[r²SCAN+rVV10] fluorinated (-111) surface of monoclinic ZrO2 with 18.0 F atoms per nm², top Zr atom (originally bonded to 6 F; already out on the surface, 6.4 Å from its lattice site) carrying 2 CH3COO (the surface has 2 F fewer), 1.33 nm² cell of a rebuilt version of the surface (remark: the surface has many rebuilt forms, and lower ones may exist; the surface is metastable, as it has a lower form): Bader charge q of the zirconium atom = 2.77 e, overall QTAIM (Bader) charge of the ligands = -1.27 e, outward displacement Δz of the zirconium atom = -1.39 Å, shortest surface bond of the Zr atom = 2.08 Å, CN of Zr to the surface (remaining bonds, excluding ligands) = 3
[r²SCAN+rVV10] orthorhombic Sb2Se3 (space group Pnma), Zr on Sb's site, on the 4c site with 5 Se neighbours at a mean 2.84 Å: Q_Bader(Zr), q = +1 = 2.02 e, Q_Bader(Zr), q = -1 = 2.00 e
[r²SCAN+rVV10] Mg3CdTe4 (space group No. 215), Zr atom occupying a Mg lattice site (ZrMg), alloy with ordered site occupancies: Q_Bader(Zr), q = +2 = 1.82 e, Q_Bader(Zr), q = +1 = 1.60 e, Q_Bader(Zr), q = 0 = 1.29 e